## aluminium nitride (AlN), defect pair of Mg incorporated on the Al sublattice and Mg incorporated on the Al sublattice, charge 0, spin 1, about Cs symmetry, nucleus: Al with 4 N at 1.87 to 1.91 Å, 4.43 Å from the atom with the most spin, mean of 2 alike
hybrid DFT (HSE06) results
remark: the isotropic part lacks core polarization
principal ²⁷Al hyperfine coupling of smallest magnitude: -11.5 MHz
intermediate-magnitude principal value of the ²⁷Al hyperfine tensor: -13.0 MHz
aluminum-27 A-tensor principal value with the largest magnitude: -13.5 MHz

## wurtzite AlN with 8.33% Zn and 8.33% Sn on the cation sublattice, unstressed, one Al$_{40}$Zn$_4$Sn$_4$N$_{48}$ SQS, uniform polarity inversion across the flat-layer hexagonal state
DFT (PBEsol) results
remark: not checked against measurements
polarisation switching barrier: 230.3 meV per formula unit
total energy change on polarization reversal with the dopant configuration frozen: 2.8 meV per formula unit
P$_s$ along c (ΔP/2): 130.7 μC/cm2

## hydroxylated α-Al$_2$O$_3$(1$\bar{1}$02) substrate with 4.1 × 10¹⁴ terminal and 4.1 × 10¹⁴ bridging OH groups per cm², C atom (bonded to H and 2 C) of intact adsorbed acetylacetone (enol), coverage 0.82 × 10¹⁴ cm⁻²
HSE06 ΔSCF on r2SCAN+rVV10 geometries results
remark: at best metastable, as a reacted form is lower
E$_B$(C 1s) (adsorbate-free surface E$_{vac}$ = 0, calibrated to one experimental line): 289.89 eV

## OH-terminated amorphous InGaZnO$_4$ (6.9 OH nm⁻²), surface Ga atom (bonded to 4 O, and to N of the adsorbate; 0.9 Å below the adsorbate-free surface's top heavy atom) beside the adsorbed product of the step O-W(NtBu)2(NMe2)* + H2O → O-W(NtBu)2(OH)* + HNMe2 (earlier: W(NtBu)2(NMe2)2 binds at O-H and loses NMe2 as HNMe2), coverage 0.86 × 10¹⁴ cm⁻²
HSE06 ΔSCF on r2SCAN+rVV10 geometries results
remark: its lab check passed, but had no case like this; one small patch, and a learned potential made the glass; the surface is metastable, as it has a lower form; its calibration, in a metal, may not carry over; the product may have lower forms
E$_B$(Ga 2p3/2) (adsorbate-free surface E$_{vac}$ = 0, calibrated to one experimental line): 1121.92 eV

## SiF$_3$(CH$_2$SiH$_3$) + S(O)$_2$(OH)(OOH) → SiF$_3$(OCH$_2$SiH$_3$) + H$_2$SO$_4$ (in water), in pure water, 1 M undissociated molecules, continuum solvation only
PBE0-D3(BJ)/SMD//B3LYP-D4 results
remark: checked against only a few measurements
ΔG at 25 °C: -305.0 kJ/mol

## 4H-carborundum, defect pair of Ti incorporated on the Si sublattice and the C self-interstitial, 4H polytype, charge -1, spin 1/2, on the quasi-cubic site of Si, about Cs symmetry, nucleus: Si with 4 C at 1.71 to 1.87 Å, 1.71 Å from the atom with the most spin
DD-PBE0 on HSE06 geometries results
remark: the isotropic part lacks core polarization
A$_{iso}$(²⁹Si): 22.3 MHz
anisotropic ²⁹Si hyperfine constant b (A∥ = a + 2b): 0.58 MHz

## interstitial H near the interface of SiO2 on relaxed Si0.75Ge0.25(001), 5.8 Å into the amorphous SiO2 from interface 2, bonded to 1 O at charge +1, bonded to 1 Si at charge -1
TASK results
remark: one site in one model; one charge is only metastable; its depth differs with its charge; the same calculation in HSE06 missed its lab check
thermodynamic charge transition level ε(0/-1) referenced to the Si$_{0.75}$Ge$_{0.25}$ valence band maximum: -0.49 eV

## clean Si0.25Ge0.75(001)-2×1, band of the Si-Si stretch of SiH3 bonded to Si (mixed with the motion of the slab's own bonds; one mode per cell) at the reacting site after the step Si2H6(g) → Si2H5* + H* (at the two atoms of one dimer (bare Si and bare Si)), 2.5 nm² cell
DFT (PBEsol) results
remark: not checked against measurements; the product may have lower forms; rough, from few k-points
IR intensity per cell summed over both in-plane directions: 18 km/mol

## a Ga vacancy near the interface of Si3N4 on the polar faces of Al0.25Ga0.75N, 0.7 Å into the Al0.25Ga0.75N from interface 1, the metal face, (0001), of Al0.25Ga0.75N against Si3N4, at a site bonded to 4 N
hybrid DFT (HSE06) results
remark: one site in one model; this method missed its lab check
A$_{iso}$(14N) of the atom with the highest spin population, q = +4: 28.9 MHz

## amorphous indium-zinc oxide (1:2 In:Zn), Zn atom (neighbours O at 1.94, 1.97 and 2.02 Å; H at 1.68 Å; nearest metal Zn at 2.94 Å; 1.68 Å from the defect) at an O vacancy holding one H (charge +1; as H on metal; the missing O was bonded to 2 In and 2 Zn; nearest metals Zn at 1.9 Å, In at 2.3 Å, Zn at 2.6 Å, In at 2.7 Å and Zn at 3.1 Å)
DFT (r2SCAN) results
remark: such values missed their lab check; a learned potential made the glass
⁶⁷Zn quadrupole coupling C_Q (eQV_zz/h): -15.1 MHz
EFG asymmetry parameter η: 0.79

## the aqueous cleavage of the Si-O bond of Si(OH)2-O in the ring Si(OH)2O(SiH2O)3 (a cluster model of SiO2) by H3PO4 with H3O⁺, 3 further explicit waters, etchant at 1 mol/L, its parts already together, associative path
ωB97M-V/C-PCM//B3LYP-D4 results
remark: this method missed its lab check; in ωB97M-V/SMD it lies below a neighboring minimum, so is no barrier from that side
Gibbs free energy of the second transition state (H transfer) relative to the separated reactants at 25 °C: 75.7 kJ/mol

## bare Si(100), with buckled dimers (p(2×2)), C atom (bonded to 2 H, N and C; C-N 1.46 Å, C-C 1.53 Å; one of 2 alike) of intact adsorbed Zr(NEtMe)4, coverage 0.42 per nm²
r2SCAN ΔSCF on r2SCAN+rVV10 geometries results
remark: not checked against measurements; partly dissociated, with a bond stretched by over 18%
core-level C 1s binding-energy shift relative to C bonded to 2 H, N and C in gaseous Zr(NEtMe)4: -0.16 eV
initial-state part of the C 1s shift (relative to C bonded to 2 H, N and C in gaseous Zr(NEtMe)4): 1.23 eV
final-state (screening) part of the C 1s shift (relative to C bonded to 2 H, N and C in gaseous Zr(NEtMe)4): -1.39 eV